Calculated properties

GGA-PBEsol predicts that InGaB₂N₄ (space group I4̄2m, no. 121) has a C13 of 167.3 GPa, a C33 of 448.1 GPa, a C44 of 156.0 GPa, a Poisson's ratio νH in the Hill approximation of 0.256, a HV (empirical estimate) of 21.02 GPa and an aggregate compressional wave velocity VP of 8.439 km s⁻¹.
GGA-PBEsol predicts that TlInCl₃ (space group R3, no. 146) has a C13 of 15.93 GPa, a C33 of 15.95 GPa, a C44 of 8.30 GPa, a Poisson's ratio νH in the Hill approximation of 0.386, an aggregate compressional wave velocity VP of 2.292 km s⁻¹ and a polycrystalline transverse sound velocity of 0.987 km s⁻¹.